| crystal | symmetry | case | functional | remark | E$_f$ [eV] |
|---|---|---|---|---|---|
| Ca$_2$AgTeO$_6$ | P1 | Va$_\text{O}^{×}$ (site 2 of 6), 30-atom cell, from the pure elements | r2SCAN | doubtful: it includes the strain energy of another functional's geometry | 0.39 |
| NaYP2S6 | P-1 | neutral P vacancy (site 1 of 2), 40-atom cell, from the pure elements | PBEsol | - | 3.05 |
| SnGe$_4$SiN$_8$ | F$\bar{4}$3m | Sn$_\text{Ge}^{×}$, 28-atom cell, from the pure elements | HSE06 | doubtful: it includes the strain energy of another functional's geometry | 1.10 |
| yttrium nickel copper silicide YNiCuSi$_2$ | I$\bar{4}$m2 | Va$_\text{Si}^{×}$, 25-atom cell, from the pure elements | PBEsol | - | 2.95 |
| zirconium tantalum carbide ZrTa$_2$C$_3$ | C2/c | H$_\text{i}^{×}$, 36-atom cell, from the pure elements | rMS-RPBEl | doubtful: it includes the strain energy of another functional's geometry | 1.83 |
| sodium bismuth tantalum oxide NaBi$_2$TaO$_6$ | R3 | Ta$_\text{Na}^{×}$, 40-atom cell, from the pure elements | MACE-MPA-0 (machine-learned potential) | - | 1.15 |
| Ni-Au-In-Sn compound Ni$_3$Au$_3$InSn$_5$ | P3m1 | Va$_\text{Au}^{×}$ (site 1 of 3), 36-atom cell, from the pure elements | mBEEF | doubtful: it includes the strain energy of another functional's geometry | 1.57 |
| SnSSe | P3m1 | S$_\text{Sn}^{×}$ (site 3 of 4), 36-atom cell, from the pure elements | r²SCAN+D3(BJ) | - | 2.44 |
| potassium chromium oxide K$_3$CrO$_8$ | I$\bar{4}$2m | O$_\text{i}^{×}$, 24-atom cell, from the pure elements | HSE06 | doubtful: it includes the strain energy of another functional's geometry | 1.59 |
| lanthanum gold antimonide La$_2$AuSb$_4$ | P$\bar{4}$m2 | Va$_\text{Au}^{×}$, 28-atom cell, from the pure elements | r2SCAN | - | 1.15 |
| Nb2MoAl3N6 | P3m1 | neutral H interstitial, 48-atom cell, from the pure elements | r2SCAN | doubtful: the cells may differ in a second way, such as a distortion that only some of them made, so their differences needn't come from the stated change | -0.82 |
| Fe6Co2PdNi3 | P2/m | neutral Ni-on-Fe antisite (next to 3 Co, 4 Fe, 3 Ni and 2 Pd), 24-atom cell, from the pure elements | HSE06 | doubtful: it includes the strain energy of another functional's geometry | -0.49 |